Formula & Space group & Theory & DOS spin polarization near E$_F$ [%] & max. atomic spin moment m$_s$ [Bohr magnetons] \\
\hline
tetragonal Ca$_2$Cu$_2$CoO$_2$S$_2$ & #139 & PBEsol & -81.23 & 1.251 \\